First-principles data

rhombohedral LiVO3 (No. 161), gap: own, wavelength: 589, thickness: 500 by r2SCAN meta-GGA → calculated absorption onset relative to the band gap 0.29 eV, spread of the absorption onset energy E_onset between polarisations 0.00 eV, α(589 nm) 0.00 per μm, theoretical maximum solar cell efficiency for a film 500 nm thick 4.0 %, n(589 nm) 2.82, Δn at 589 nm 0.500
mixed-valence perovskite CsAuI3 by an independent-particle absorption spectrum (r2SCAN+rVV10, shifted to HSE06's gap) → calculated absorption onset relative to the band gap 0.03 eV
orthorhombic LiGe2N3 (No. 36), gap: HSE06, wavelength: 589, thickness: 500 by an independent-particle absorption spectrum (r2SCAN, shifted to HSE06's gap) → calculated absorption onset relative to the band gap 0.70 eV, n(589 nm) 2.23, Δn at 589 nm 0.052
LiCa3NbN4 (P-1), gap: HSE06, wavelength: 800, thickness: 500 by an independent-particle absorption spectrum (r2SCAN, shifted to HSE06's gap) → calculated absorption onset relative to the band gap 0.18 eV, n(800 nm) 2.37, Δn at 800 nm 0.128